When Zr3N2 (space group Immm, orthorhombic) is calculated with GGA-PBEsol, the D(E) averaged from about 0.4 eV below to about 0.4 eV above EF is 0.433 states/eV per atom, the GH is 112.5 GPa, the E_Hill is 283.1 GPa, the Poisson's ratio (Hill) is 0.258, the speed of sound (longitudinal, polycrystalline) is 7.015 km s⁻¹ and the shear sound speed (polycrystalline) is 4.009 km s⁻¹.
We ran HSE12s on TaCo3Al2 (space group P4/mmm) and found that its D(E) averaged from about 0.4 eV below to about 0.4 eV above EF is 0.341 states/eV per atom.
We ran HSE on Nb at the Ti position (NbTi) (14-fold site) in Ti6Ga2C (space group P-62m, hexagonal) (substitution level 1/18) and found that its D(E) averaged from about 0.4 eV below to about 0.4 eV above EF is 0.450 states/eV per atom.
When Ge at the Al position (GeAl) (site 3 of 3) in SrAl12 (space group C2/m, monoclinic) (substitution level 1/24) is calculated with r²SCAN, the D(E) averaged from about 0.4 eV below to about 0.4 eV above EF is 0.391 states/eV per atom.
We ran r²SCAN on a neutral vacant Ir site (VIr) (site 1 of 3) in Ca2Ir5B4 (space group Fmmm, orthorhombic) (44-atom simulation cell) and found that its D(E) averaged from about 0.4 eV below to about 0.4 eV above EF is 0.203 states/eV per atom.
We ran TASK on Mn3CrGa2 (space group Amm2) and found that its D(E) averaged from about 0.4 eV below to about 0.4 eV above EF is 0.800 states/eV per atom.
We ran GGA-PBEsol on Sn at the Bi position (SnBi) in α-LiBi (substitution level 1/16) and found that its D(E) averaged from about 0.4 eV below to about 0.4 eV above EF is 0.332 states/eV per atom.
When Ti at the Zr position (TiZr) in Hf2Zr2Al3 (space group P6/mmm, hexagonal) (substitution level 1/12) is calculated with HISS, the D(E) averaged from about 0.4 eV below to about 0.4 eV above EF is 0.374 states/eV per atom.
We ran HISS on Ta2WMoSe8 (space group P3m1) and found that its D(E) averaged from about 0.4 eV below to about 0.4 eV above EF is 0.281 states/eV per atom.
When a neutral Ti antisite on the Nb site (TiNb) in TiNbRu2 (space group P4/mmm, tetragonal) (32-atom simulation cell) is calculated with MS-B86bl, the D(E) averaged from about 0.4 eV below to about 0.4 eV above EF is 0.678 states/eV per atom.
We ran LDA on Bi3As2Se2 (space group P-1, triclinic) and found that its D(E) averaged from about 0.4 eV below to about 0.4 eV above EF is 0.305 states/eV per atom.
We ran r²SCAN on Ba2LaRuS5O (space group I4mm, tetragonal) (remark: not the ground state) and found that its D(E) averaged from about 0.4 eV below to about 0.4 eV above EF is 0.398 states/eV per atom, its spin polarisation in the vicinity of the Fermi level is -18.12 % and its largest single-site spin moment (m_max) is 1.494 μ_B.
We ran LDA on Pb at the Si position (PbSi) in Mn5Si3-type Zr5Si3 (with 8.33% lead) and found that its D(E) averaged from about 0.4 eV below to about 0.4 eV above EF is 0.559 states/eV per atom.
We ran r2SCAN+D3(BJ) on a neutral vacant O site (VO) (site 4 of 5) in La3Ti4O12 (space group Amm2, orthorhombic) (38-atom simulation cell) and found that its D(E) averaged from about 0.4 eV below to about 0.4 eV above EF is 0.316 states/eV per atom.
When TiTaNb (space group P3m1, trigonal) is calculated with BEEF-vdW, the D(E) averaged from about 0.4 eV below to about 0.4 eV above EF is 1.477 states/eV per atom.
When IrGe2 (space group C2/m, monoclinic) is calculated with AM05 (remark: doubtful), the D(E) averaged from about 0.4 eV below to about 0.4 eV above EF is 0.347 states/eV per atom.
We ran r²SCAN on Mn at the vanadium position (Mn(V)) in V2WFe (space group Fm-3m, cubic) (substitution level 1/16) (remark: doubtful) and found that its D(E) averaged from about 0.4 eV below to about 0.4 eV above EF is 0.621 states/eV per atom, its spin polarisation in the vicinity of the Fermi level is 16.69 % and its largest single-site spin moment (m_max) is 2.571 μ_B.
When Co at the Cr position (CoCr) (site 2 of 2) in Cr2WMoC4 (space group Pmm2, orthorhombic) (substitution level 1/8) is calculated with BEEF-vdW, the D(E) averaged from about 0.4 eV below to about 0.4 eV above EF is 0.356 states/eV per atom.
We ran r2SCAN+SOC on Ba2CuGeSi2 (space group Fmmm) and found that its D(E) averaged from about 0.4 eV below to about 0.4 eV above EF is 0.301 states/eV per atom.
When Mn substituting for Ni in Ni3N (space group P6322) (1 in 18) is calculated with GGA-PBEsol, the D(E) averaged from about 0.4 eV below to about 0.4 eV above EF is 0.713 states/eV per atom, the spin polarisation in the vicinity of the Fermi level is -3.25 %, the total spin moment per cell is 2.797 μ_B and the largest single-site spin moment (m_max) is 2.181 μ_B.
We ran BEEF-vdW on Pd substituting for Si in Hf3Si2 (space group P4/mbm) (4.17% Pd) and found that its D(E) averaged from about 0.4 eV below to about 0.4 eV above EF is 0.684 states/eV per atom.
We ran GGA-PBEsol on Si at the Tl position (SiTl) (site 2 of 2) in CoTl2GeO6 (space group R3, rhombohedral) (substitution level 1/8) and found that its D(E) averaged from about 0.4 eV below to about 0.4 eV above EF is 0.327 states/eV per atom, its spin polarisation in the vicinity of the Fermi level is -87.42 %, its total spin moment per cell is 11.68 μ_B and its largest single-site spin moment (m_max) is 2.476 μ_B.
We ran GGA-PBEsol on a neutral vacant Zr site (VZr) (14-fold site) in Zr6FeBi2 (space group P31m, trigonal) (27-atom simulation cell) and found that its D(E) averaged from about 0.4 eV below to about 0.4 eV above EF is 0.962 states/eV per atom.
We ran TPSS on Ge3Si2C (space group P3m1) (remark: doubtful: the average over energy may be far from the value at the Fermi level itself, and can even change the other way) and found that its D(E) averaged from about 0.4 eV below to about 0.4 eV above EF is 0.139 states/eV per atom.
When Sc3CoRh2Pt6 (space group C2/m, monoclinic) is calculated with r²SCAN, the D(E) averaged from about 0.4 eV below to about 0.4 eV above EF is 0.639 states/eV per atom, the spin polarisation in the vicinity of the Fermi level is -9.77 % and the largest single-site spin moment (m_max) is 2.164 μ_B.
When Sc8Ta (space group I4/mmm, tetragonal) is calculated with r2SCAN+SOC, the D(E) averaged from about 0.4 eV below to about 0.4 eV above EF is 1.407 states/eV per atom.
We ran GGA-PBEsol on Zn at the Cu position (ZnCu) in TiCu3 (space group P6_3/mmc, hexagonal) (substitution level 1/18) and found that its D(E) averaged from about 0.4 eV below to about 0.4 eV above EF is 0.882 states/eV per atom.
When Fe at the Cr position (Fe(Cr)) (14-fold site) in V4MoCr3 (space group Pmmm, orthorhombic) (substitution level 1/12) is calculated with r²SCAN, the D(E) averaged from about 0.4 eV below to about 0.4 eV above EF is 0.860 states/eV per atom.
When Zr at the Ta position (ZrTa) (site 2 of 2) in HfTa2NbC4 (space group Pmm2, orthorhombic) (substitution level 1/8) is calculated with r²SCAN, the D(E) averaged from about 0.4 eV below to about 0.4 eV above EF is 0.298 states/eV per atom.
When In substituting for Si in Rh3Si (space group I4/mcm) (1 in 8) is calculated with HISS, the D(E) averaged from about 0.4 eV below to about 0.4 eV above EF is 0.527 states/eV per atom.
When a neutral native Ag interstitial (Ag(i)) in Au12AgZn3 (space group P4/mmm, tetragonal) (32-atom simulation cell) is calculated with r²SCAN, the D(E) averaged from about 0.4 eV below to about 0.4 eV above EF is 0.255 states/eV per atom.
We ran GGA-PBEsol on Pd6AuIn8 (space group R-3) and found that its D(E) averaged from about 0.4 eV below to about 0.4 eV above EF is 0.350 states/eV per atom, its GH is 35.97 GPa, its E_Hill is 97.48 GPa, its stiffness matrix element C11 is 154.2 GPa, its stiffness matrix element C12 is 88.67 GPa and its stiffness matrix element C13 is 80.82 GPa.